DFT results

formula, symmetry, system, theory, remark, result
monoclinic tantalum molybdenum carbide Ta5MoC6(100) surface, "C2/m, No. 12", film 14.1 angstroms in thickness, r2SCAN, -, work function 4.13 eV
monoclinic ordered Hf0.5Zr0.5S2, "C2/m, No. 12", "2D form, 2L", HSE06@PBE, -, ionization potential 6.94 eV
AuCu3-type LuPd3, -, "neutral palladium on the lutetium site (Pd_Lu), 32-atom cell, Pd-rich growth conditions", r2SCAN, -, formation energy 0.34 eV
tetragonal ordered Ba0.5Sr0.25Ca0.25TiO3, "I4/mmm, No. 139", -, rigid-ion Morse (force field), -, bulk modulus 167 GPa
monoclinic SnSi2O6, "C2, No. 5", -, MS2, -, calculated band gap 3.78 eV
monoclinic ZrWN2O2, "Pc, No. 7", -, PBEsol, -, mean distance from Zr to its 7 nearest neighbours 2.165 Å
AlCl3, C2/m, "neutral Cl vacancy (site 1 of 2), under -1.5% of biaxial strain in the (001) plane, 32-atom cell", PBE+D3(BJ), -, mean outward shift of the defect site's first shell of neighbours -0.036 Å; largest shift of a host atom 0.269 Å
Ga4TeSe3, P3m1, "neutral Ga vacancy (site 4 of 4), 32-atom cell, from the pure elements", PET-OMat-S (machine-learned potential), doubtful: it includes the strain energy of another functional's geometry, formation energy 1.98 eV
Co, -, "(0001) surface slab, approx. thickness 14 Å, Pd instead of the outermost Co", PBE, -, mean distance to the nearest neighbour 2.474 Å; height between the outermost atoms 12.53 Å; distance from a replaced site to the nearest atom of the rest of the film 2.669 Å
cubic cesium rubidium palladium chloride CsRbPdCl6, "F-43m, No. 216", "neutral rubidium vacancy (V_Rb), 36-atom supercell", B3LYP, doubtful, net spin moment of the cell 1 μB
monoclinic indium gallium aluminum phosphide In3Ga2AlP6, "Cm, No. 8", "carbon substituting for phosphorus (C_P) (site 4 of 6), substitution level 1/18", PBE, -, lattice constant a 14.91 Å; lattice constant b 3.990 Å; lattice constant c 9.614 Å; mean distance from the doped site to its 4 nearest neighbours 2.173 Å; change in volume per atom -2.591 %
Ag, -, "(0001) surface slab, approx. thickness 10 Å, Al instead of the outermost Ag", PBEsol, -, work function 4.18 eV